compound	system	functional	remark	result
thermal ALD recipe for Rh on Rh(111) (Rh(acac)(cod)/purge/CH3CH2I/purge/H2/purge)	doses: 10 Pa for 2 s then 100 Pa for 10 s then 100 Pa for 10 s, with 5 s purges, acac: acetylacetonate, cod: 1,5-cyclooctadiene	a mean-field microkinetic model on rev-vdW-DF2 (worse than guessing on published processes)	this model missed its lab check; the model has no sink for the precursor's carbon, so any that stays limits growth; by-products leave only because the model's crowding weakens their binding; self-limited growth, with solid C favoured	net Rh GPC at 300 °C 0.31 atoms/nm²
thermal ALD of RhSi on Si-terminated MnP-type RhSi(011) (axes b < a < c) from [RhCl(PF3)2]2, then SiH4, then H2	doses: 10 Pa for 2 s then 100 Pa for 10 s then 100 Pa for 10 s, with 5 s purges	a mean-field microkinetic model on r2SCAN+rVV10//rev-vdW-DF2 (worse than guessing on published processes)	this model missed its lab check; growth from the precursor alone may be false; some by-products' volatility is assumed; saturation is unsure, as dense layers rebuild the surface; self-limited growth	net Rh GPC at 300 °C 1.4 atoms/nm²; net Si GPC at 300 °C 1.8 atoms/nm²